{"formula": "amorphous indium gallium zinc oxide with an atomic ratio of In:Ga:Zn = 4:2:3", "case": "O atom (of those within 4 Å) whose 1s level changes most at an O vacancy holding one H (charge -1; with two electrons trapped on metals)", "xc": "LAK ΔSCF on r2SCAN geometries", "remark": "not checked against measurements; a learned potential made the glass; without the cell's charged background, about 0.2 eV higher per unit of positive charge; most sites may ionize in a larger cell; some sites include a lasting rearrangement of the glass; most sites are probably less stable than at charge +1", "avg. ΔBE(O 1s) (15 sites, vs. mean O BE of the defect-free film) [eV]": -0.59, "ΔBE(O 1s) relative to the O mean in the defect-free film (min of 15 sites) [eV]": -1.75, "O 1s BE shift vs. the defect-free film's O mean (highest of 15 sites) [eV]": 0.60}
{"formula": "InGaZnO4 in the amorphous phase", "case": "O atom (neighbours Zn at 2.00 Å (which has 4 O), In at 2.15 Å (6 O), In at 2.16 Å (6 O), In at 2.20 Å (6 O)), undefected host, quenched structure no. 2", "xc": "HSE06 ΔSCF on r2SCAN geometries", "remark": "not checked against measurements; a learned potential made the glass", "ΔBE(O 1s) relative to the O mean in the defect-free film [eV]": -0.27}